Q: What does r2SCAN+D3(BJ) give for UO2H2 in R-3m?
A: The heat of formation is -1.59 eV/atom.

Q: What does HSE06 hybrid DFT give for Ba2 F1 Lu1 O3 in P4/nmm, No. 129?
A: The heat of formation is -3.35 eV/atom.

Q: What does r2SCAN+D3(BJ) give for scheelite LuNbO₄?
A: The heat of formation is -3.45 eV/atom.

Task: estimate the DFT (PBEsol) result for Cd2In3MnS8 in R-3m.
Answer: heat of formation -0.61 eV/atom

Task: estimate the PET-MAD-S 1.6+D3(BJ) (machine-learned potential) result for Ag1 F4 Sb1 in P4/mmm, No. 123.
Answer: heat of formation -1.96 eV/atom

Task: estimate the r2SCAN meta-GGA result for RbK2Cu3Sb2 in R-3m.
Answer: heat of formation -0.30 eV/atom

Q: What does HSE06 hybrid DFT give for Cr1 Ga1 In1 O6 Sc1 in R3, No. 146?
A: The heat of formation is -2.37 eV/atom.

Q: What does HSE06 hybrid DFT give for Fe2Co2Si in R-3m (remark: doubtful: it includes the strain energy of another functional's geometry)?
A: The heat of formation is -0.29 eV/atom.